{"compound": "interstitial Rh in amorphous Na2Si2O5", "system": "midgap Fermi level", "method": "DFT (r2SCAN)", "remark": "not checked against measurements; a learned potential made the glass", "charge state with the lowest formation energy [e]": 1}